Task: estimate the DFT-PBEsol result for the (10-10) facet of BaCa3Pd [No. 194] (slab thickness = 21.1 Å).
Answer: calculated band gap Eg 0.00 eV

Q: What does r2SCAN+SOC give for In3GaAl4As8 [No. 6]?
A: The E_form is -0.51 eV per atom.